DFT results

PtNaO6I in P312 by GGA-PBEsol => wavenumber of the lowest-lying optical phonon at the Brillouin zone centre (negative if imaginary) 151.2 cm-1, average ε∞ 4.727, long-wavelength refractive index n∞ averaged over polarisation directions 2.174, refractive index difference ne − no -0.724
InTlCaBr4 in Cm by r²SCAN => average volume per atom 35.4 Å^3/atom
InRb2CsBr3Cl in Pm by GGA-PBEsol => average volume per atom 39.2 Å^3/atom
Cd2Cs2SSe2 in C2/m by evGW@r2SCAN => calculated band-gap energy 3.02 eV
FeMnYGe2 in I-4m2 by HSE => calculated band-gap energy 0.00 eV
RhRbTe2 in R-3m by PBEsol0 => calculated minimum direct band gap 1.897 eV
MgMnNi4Au2N2 in I4/mmm, -2% biaxial strain in the (100) plane by r2SCAN+rVV10 (remark: not the ground state) => net magnetization 0.38 μ_B/atom
Si3GeCl8 in Pm by HSE06+D3 => average volume per atom 29.8 Å^3/atom
Ga3GdO6 in R3, +2.4% strain along [0001], no Poisson relaxation by GGA-PBEsol => mean distance to the closest neighbouring atom 1.979 Å, shortest O–neighbor distance in the first coordination shell 1.931 Å, d_max from O to its first coordination shell 2.208 Å
AuSrBa2 in P4/mmm by GGA-PBEsol => average volume per atom 42.1 Å^3/atom
Ga2AlNi3Fe3Ta3 in Imm2 by GGA-PBEsol => K0 208 GPa
AgBaO2 in Cmmm by r²SCAN => average volume per atom 17.7 Å^3/atom
Ti3HfGe2 in I4mm by GGA-PBEsol (remark: without LO-TO splitting) => ω_max(Γ) 325 cm-1
Sc3VO4Cl4 in Fmm2 by r2SCAN+D3(BJ) => cell parameter a 6.853 Å, lattice constant b 7.775 Å, unit-cell parameter c 16.10 Å, mass per unit volume 3.032 g/cm³, mean distance to the closest neighbouring atom 2.164 Å
CoZr2 in I4/mcm by TPSS => N(E) within ~0.4 eV of EF 1.123 states/eV per atom
tetraarsenic triselenide (As4Se3) in Pnma by HSE06+D3(BJ) => average volume per atom 25.7 Å^3/atom
ScCoFeGe2 in I-4m2 by r2SCAN+rVV10 => N(E) within ~0.2 eV of EF 0.511 states/eV per atom
GaCuBa in P4/nmm by HSE => N(E) within ~0.2 eV of EF 0.602 states/eV per atom
BiBa2SbO2Te3 in Cm by LDA (remark: doubtful: it includes the strain energy of another functional's geometry) => E_mix (ref. Ba2Bi2O2Te3 and Ba2Sb2O2Te3, both C2/m) -0.310 meV/atom
beryllium selenide (BeSe) in P4/nmm, -1% [100] uniaxial strain by r2SCAN+D3(BJ) => calculated band-gap energy 3.11 eV; vs measured: unstrained BeSe (F-43m): band gap 4.2 eV
Zn2Cd3PbSe6 in Cm by r2SCAN+SOC => average electron effective mass 0.29 mₑ
InGaBAs3 in Cm by CAM-B3LYP => calculated band-gap energy 3.31 eV
Zn5S2SeTe2 in R3m, +1.5% [1-100] uniaxial strain by HSE => wavenumber of the lowest-lying optical phonon at the Brillouin zone centre (negative if imaginary) 34.87 cm-1
Ca4S3Se in P4/mmm by GGA-PBEsol => average volume per atom 23.2 Å^3/atom